DFT results

## yttrium chloride (YCl4) (No. 12)
r2SCAN+rVV10 results
elastic shear modulus: 3.4 GPa
tensile modulus: 9.0 GPa
Poisson's ratio ν: 0.34
mass per unit volume: 2.26 g/cm^3
bulk modulus: 5.7 GPa
universal anisotropic index: 4.9

## C2H6NiO6 (nickel formate dihydrate) (No. 14)
r2SCAN+U+rVV10 results
elastic shear modulus: 15.6 GPa
tensile modulus: 41.0 GPa
Poisson's ratio ν: 0.31
mass per unit volume: 2.29 g/cm^3
bulk modulus: 35.4 GPa
universal anisotropic index: 0.72

## barium palladium sulfide (Ba6PdS5) (No. 12)
r2SCAN+rVV10 results
elastic shear modulus: 24.8 GPa
tensile modulus: 62.5 GPa
Poisson's ratio ν: 0.26
mass per unit volume: 4.61 g/cm^3
bulk modulus: 43.8 GPa
universal anisotropic index: 0.90

## Sc4BiSb3 (I4/mmm)
r2SCAN+rVV10 results
elastic shear modulus: 40.8 GPa
tensile modulus: 103 GPa
Poisson's ratio ν: 0.26
mass per unit volume: 6.13 g/cm^3
bulk modulus: 71.0 GPa
universal anisotropic index: 1.1

## lanthanum copper telluride (La6CuTe5) (No. 12)
r2SCAN+rVV10 results
elastic shear modulus: 26.9 GPa
tensile modulus: 69.7 GPa
Poisson's ratio ν: 0.30
mass per unit volume: 6.45 g/cm^3
bulk modulus: 57.0 GPa
universal anisotropic index: 2.0

## Ag6TiF12 (R-3)
r2SCAN results
elastic shear modulus: 9.1 GPa
tensile modulus: 26.1 GPa
Poisson's ratio ν: 0.43
mass per unit volume: 5.44 g/cm^3
bulk modulus: 61.1 GPa
universal anisotropic index: 0.49

## intermetallic Zr5IrZn4 (No. 123)
r2SCAN results
elastic shear modulus: 41.7 GPa
tensile modulus: 113 GPa
Poisson's ratio ν: 0.35
mass per unit volume: 8.28 g/cm^3
bulk modulus: 127 GPa
universal anisotropic index: 1.6

## MgCdSi2As4 (I-4)
r2SCAN results
elastic shear modulus: 33.5 GPa
tensile modulus: 86.2 GPa
Poisson's ratio ν: 0.29
mass per unit volume: 4.32 g/cm^3
bulk modulus: 66.8 GPa
universal anisotropic index: 0.81

## Li2BaCd2Ge2 (R-3m)
r2SCAN results
elastic shear modulus: 28.8 GPa
tensile modulus: 70.1 GPa
Poisson's ratio ν: 0.21
mass per unit volume: 5.40 g/cm^3
bulk modulus: 40.0 GPa
universal anisotropic index: 0.93

## PrAsS (No. 62)
r2SCAN results
elastic shear modulus: 51.7 GPa
tensile modulus: 128 GPa
Poisson's ratio ν: 0.24
mass per unit volume: 5.89 g/cm^3
bulk modulus: 80.2 GPa
universal anisotropic index: 0.37

## intermetallic Ti2Nb2Co (No. 139)
r2SCAN results
elastic shear modulus: 52.3 GPa
tensile modulus: 140 GPa
Poisson's ratio ν: 0.34
mass per unit volume: 7.11 g/cm^3
bulk modulus: 149 GPa
universal anisotropic index: 0.01

## Cu2InBSe4 (No. 82)
r2SCAN results
elastic shear modulus: 32.3 GPa
tensile modulus: 84.8 GPa
Poisson's ratio ν: 0.31
mass per unit volume: 5.73 g/cm^3
bulk modulus: 75.0 GPa
universal anisotropic index: 0.55

## intermetallic Sc2CrCo3 (No. 194)
r2SCAN results
elastic shear modulus: 32.6 GPa
tensile modulus: 89.0 GPa
Poisson's ratio ν: 0.37
mass per unit volume: 6.09 g/cm^3
bulk modulus: 107 GPa
universal anisotropic index: 2.8

## Gd2Mo2C3 (C2/m)
r2SCAN results
elastic shear modulus: 98.7 GPa
tensile modulus: 245 GPa
Poisson's ratio ν: 0.24
mass per unit volume: 8.51 g/cm^3
bulk modulus: 155 GPa
universal anisotropic index: 0.29

## bismuth aluminum selenide (BiAl2Se4) (No. 126)
r2SCAN+rVV10 results
elastic shear modulus: 21.2 GPa
tensile modulus: 50.1 GPa
Poisson's ratio ν: 0.18
mass per unit volume: 5.09 g/cm^3
bulk modulus: 24.7 GPa
universal anisotropic index: 0.53

## NiV2O6 (nickel metavanadate) (No. 12)
r2SCAN+U results
elastic shear modulus: 40.1 GPa
tensile modulus: 99.6 GPa
Poisson's ratio ν: 0.24
mass per unit volume: 4.29 g/cm^3
bulk modulus: 32.6 GPa
universal anisotropic index: 5.2